DFT results

Task: estimate the DD-PBE0 on r2SCAN geometries result for an additional rubidium atom in the amorphous Al2O3 matrix (charge +1, Fermi level at mid-gap, mean over cells' lowest sites) (remark: not checked against measurements; a learned potential made the glass).
Answer: solution energy (against a free Rb atom) -1.74 eV

Task: estimate the optB86b-vdW on r2SCAN geometries result for Pt on Al's site in CuAl2 in I4/mcm (rich limits set by the pure elements or spontaneous vacancies, ignoring other compounds) (remark: not checked against measurements).
Answer: solution energy (Cu-rich, Pt from bulk Pt) -0.94 eV and solution energy (Al-rich, Pt from bulk Pt) -0.71 eV

Q: What does RPBE on r2SCAN geometries give for interstitial Mo (Mo(i)) in C1 Ta1 in Fm-3m, #225 (remark: not checked against measurements)?
A: The solution energy (against bulk Mo) is 10.39 eV.

Q: What does PBEsol on r2SCAN geometries give for an extra Ru atom in H-free amorphous silicon oxycarbide with 9% C (charge -1, Fermi level at mid-gap, mean over cells' lowest sites) (remark: not checked against measurements; the glass is a bond-switching model)?
A: The solution energy (against bulk Ru) is 4.41 eV and the solution energy (against a free Ru atom) is -3.36 eV.

Q: What does PBEsol on r2SCAN geometries give for an extra Ir atom in amorphous Al2O3 (charge +2, Fermi level at mid-gap, mean over cells' lowest sites) (remark: not checked against measurements; a learned potential made the glass; the glass settled further in some cells)?
A: The solution energy (against bulk Ir) is 4.79 eV and the solution energy (against a free Ir atom) is -3.58 eV.

Q: What does PBE0-D3(BJ) on r2SCAN+rVV10 geometries give for one Ne atom in amorphous AlN (at one cell's lowest site, centred 2.26 Å from the nearest atom of the undisturbed glass, closest contact Ne to N 2.39 Å) (remark: not checked against measurements; a learned potential made the glass)?
A: The solution energy (from the free gas, negative if bound) is 1.14 eV.

Q: What does r2SCAN+rVV10 give for one Kr atom in amorphous phase of Si2N2O (at one cell's lowest site, centred 2.63 Å from the nearest atom of the undisturbed glass, closest contact Kr to O 2.82 Å) (remark: not checked against measurements; a learned potential made the glass)?
A: The solution energy (from the free gas, negative if bound) is 0.38 eV and the zero-point correction to the solution energy is 0.02 eV.

Task: estimate the r2SCAN on r2SCAN+rVV10 geometries result for one Ne atom in hydrogen-containing amorphous carbon (36 at.% H, cell formula C96H54) (at one cell's lowest site, centred 2.61 Å from the nearest atom of the undisturbed glass, closest contact Ne to H 2.61 Å) (remark: not checked against measurements; the glass is a bond-switching model).
Answer: solution energy (from the free gas, negative if bound) -0.06 eV

Q: What does PBEsol on r2SCAN geometries give for an extra La atom in amorphous La2O3 (charge +3, Fermi level at mid-gap, mean over cells' lowest sites) (remark: not checked against measurements; a learned potential made the glass; the glass settled further in some cells; this method may prefer other sites)?
A: The solution energy (against bulk La) is -5.55 eV and the solution energy (against a free La atom) is -10.29 eV.

Task: estimate the r2SCAN+rVV10 result for one Ne atom in carbon-bridged OSG (SiCOH) with bridging CH2:O = 1:3 (model Si32C16O48H32) (at one cell's lowest site, centred 2.56 Å from the nearest atom of the undisturbed glass, closest contact Ne to H 2.60 Å) (remark: not checked against measurements; the glass is a bond-switching model).
Answer: solution energy (from the free gas, negative if bound) -0.14 eV and zero-point correction to the solution energy 0.01 eV

Q: What does PBEsol on r2SCAN geometries give for Ag on N's site in HfN in Fm-3m (rich limits set by the pure elements or spontaneous vacancies, ignoring other compounds) (remark: not checked against measurements)?
A: The solution energy (Hf-rich, Ag from bulk Ag) is 5.29 eV and the solution energy (N-rich, Ag from bulk Ag) is 7.19 eV.

Q: What does RPBE on r2SCAN geometries give for a substitutional Ge impurity at the N site (Ge(N)) in N1 Ti2 in P4_2/mnm, #136 (rich limits set by the pure elements or spontaneous vacancies, ignoring other compounds) (remark: not checked against measurements)?
A: The solution energy (Ti-rich, Ge from bulk Ge) is 1.74 eV and the solution energy (N-rich, Ge from bulk Ge) is 5.29 eV.